r2SCAN-D4//ωB97X-D3(BJ) gives the gas-phase reaction MoOCl4 + Si(OOH)(OSiH3)3 → Mo(OOSi(OSiH3)3)(OH)Cl4 (second reactant: a molecular model of a hydroperoxide; surface modeled: silica) (remark: not checked against measurements; the new group bends back onto the metal, which a surface may not allow) a 298 K reaction enthalpy of 9.4 kJ/mol. ωB97M-V//ωB97X-D3(BJ) predicts that the gas-phase addition MoO2Br2 + SiH3N(CH3)2 → MoO(N(CH3)2)(SiH3O)Br2 (remark: not checked against measurements) has a 298 K reaction enthalpy of -82.3 kJ/mol, a molar Gibbs energy change on reaction at 100 °C and a pressure of 1 bar of -16.3 kJ/mol, a molar Gibbs energy change on reaction at 200 °C and a pressure of 1 bar of 2.5 kJ/mol, a molar Gibbs energy change on reaction at 300 °C and a pressure of 1 bar of 21.4 kJ/mol and a molar Gibbs energy change on reaction at 400 °C and a pressure of 1 bar of 40.2 kJ/mol. optB86b-vdW on r2SCAN geometries gives Pt in solid solution in tungsten carbide [P-6m2, No. 187] (element-rich limits at μi = μi(pure element) or where a vacancy formation energy reaches zero, other compounds neglected) (remark: the same calculation in r2SCAN missed its lab check) an equilibrium activation energy for diffusion by the W vacancy mechanism, relative to its most stable site (W-rich limit) of 9.70 eV and an activation energy for W-vacancy-mediated diffusion at equilibrium under C-rich conditions, referenced to the most stable site of 9.21 eV. r2SCAN on r2SCAN+rVV10 geometries gives a surface N atom (bonded to 2 Si, and to C of the adsorbate; 0.3 Å below the adsorbate-free surface's top heavy atom) beside reacted hexafluorobutadiene (split into C2F3 (on N and Si), C2F2 (on N and Si) and F (on Si)) on clean β-Si3N4(0001) surface (adsorbate coverage of 0.67 per nm²) (remark: the surface is metastable, as it has a lower form; other products may be lower) a ground-state Bader charge of N of -1.93 e and a Bader charge on core-ionised N, counting the hole's positive charge of -1.53 e.